Computed values

Task: estimate the r²SCAN+rVV10 result for the etch step (*O)2ZrF2 + HCl(g) → (*O)ZrClF2···*OH (HCl adding across the Zr-O back bond; once the site has reacted with 1 HF; Zr in place of the reacting Si atom; the site also has a dative bond to *OH) on α-cristobalite SiO2(101) with 4.9 single silanols per nm² (1.63 nm² cell).
Answer: new Zr-Cl bond length in the product 2.49 Å and new O-H bond length in the product 0.99 Å